Calculated properties

r2SCAN shifted to the HSE06 gap run on tetragonal Cd₃SiO₅ (space group No. 129) finished: calculated absorption onset relative to the band gap = 0.89 eV, direct absorption onset at α = 10 μm⁻¹ = 3.99 eV, direct absorption coefficient at 589 nm = 0.00 per μm, ideal solar cell efficiency η (thickness L = 0.5 μm, direct absorption) = 1.9 %